Simulation summary

r²SCAN gives Cs2KRhF6 [Fm-3m, no. 225] a mean phonon frequency (Cs) of 61 cm-1, a mean phonon frequency (K) of 163 cm-1, a mean phonon frequency (Rh) of 252 cm-1 and a mean phonon frequency (F) of 267 cm-1.
r²SCAN predicts that KNO2 [Cm, no. 8] has a mean phonon frequency (K) of 119 cm-1, a mean phonon frequency (N) of 610 cm-1 and a mean phonon frequency (O) of 391 cm-1.
r²SCAN+rVV10 gives TiF4 [P2_1/c, no. 14] a mean phonon frequency (Ti) of 355 cm-1 and a mean phonon frequency (F) of 316 cm-1.
r²SCAN gives Tm2S3 [Ia-3, no. 206] a mean phonon frequency (Tm) of 107 cm-1 and a mean phonon frequency (S) of 243 cm-1.
r²SCAN predicts that MgGeF6 [R-3] has a mean phonon frequency (Mg) of 338 cm-1, a mean phonon frequency (Ge) of 321 cm-1 and a mean phonon frequency (F) of 343 cm-1.
r²SCAN predicts that BaBiPtO6 [P312, no. 149] has a mean phonon frequency (Ba) of 85 cm-1, a mean phonon frequency (Bi) of 128 cm-1, a mean phonon frequency (Pt) of 186 cm-1 and a mean phonon frequency (O) of 394 cm-1.
r²SCAN predicts that Nd2O2Se [P-3m1, no. 164] has a mean phonon frequency (Nd) of 140 cm-1, a mean phonon frequency (O) of 378 cm-1 and a mean phonon frequency (Se) of 144 cm-1.
r²SCAN predicts that Tm2Ru2O7 [Fd-3m] has a mean phonon frequency of 353 cm-1, a Debye temperature of the mean phonon frequency of 677 K, a widest phonon gap of 22 cm-1, a zero point energy of 65.6 meV/atom and an isochoric specific heat at 298 K of 0.323 J/(g K).
r²SCAN+rVV10 predicts that Na8As2Se [C2/m] has a mean phonon frequency (Na) of 149 cm-1, a mean phonon frequency (As) of 112 cm-1 and a mean phonon frequency (Se) of 99 cm-1.
r²SCAN+U gives CrNbO4 [C2/m] a mean phonon frequency (Cr) of 323 cm-1, a mean phonon frequency (Nb) of 270 cm-1 and a mean phonon frequency (O) of 461 cm-1.
r²SCAN predicts that K4Al3Si3O12Cl [P-43n, no. 218] has a mean phonon frequency (K) of 138 cm-1, a mean phonon frequency (Al) of 500 cm-1, a mean phonon frequency (Si) of 606 cm-1, a mean phonon frequency (O) of 498 cm-1 and a mean phonon frequency (Cl) of 114 cm-1.
r²SCAN predicts that ZnScInS4 [Imma, no. 74] has a mean phonon frequency (Zn) of 136 cm-1, a mean phonon frequency (Sc) of 206 cm-1, a mean phonon frequency (In) of 116 cm-1 and a mean phonon frequency (S) of 245 cm-1.